{"formula": "TlRuO4", "sg": "P-1", "xc": "r2SCAN+U", "density [g/cm³]": 8.32, "energy above competing phases [meV/atom]": 53}
{"formula": "BaAgAs", "sg": "P63/mmc", "case": "(10-11) surface", "xc": "r2SCAN meta-GGA", "surface energy [J/m2]": 0.70}
{"formula": "LiMg2Cr8GaC4", "sg": "Ama2", "xc": "r2SCAN meta-GGA", "net magnetic moment [μB/atom]": 0.00}
{"formula": "monoclinic Cu2Ni7O12", "sg": "C2/m, No. 12", "xc": "r2SCAN+U", "largest atomic moment [μB]": 1.66, "magnetisation [T]": 0.00, "lead of parallel spins over the best other order [meV per magnetic atom]": -95}
{"formula": "monoclinic BaGa4C5", "sg": "Pm, No. 6", "xc": "r2SCAN+rVV10", "formation energy [eV/atom]": -0.22}
{"formula": "Tl2MoSe4", "sg": "C2", "xc": "r2SCAN+rVV10", "density [g/cm³]": 7.11, "energy above competing phases [meV/atom]": 49, "cohesive energy [eV/atom]": 3.56}
{"formula": "monoclinic BaTe2O7", "sg": "P2/c, No. 13", "xc": "r2SCAN meta-GGA", "electronic permittivity by r2SCAN": 3.54}
{"formula": "rhombohedral CaNiO2", "sg": "R-3m, No. 166", "xc": "r2SCAN+U", "formation energy [eV/atom]": -2.21}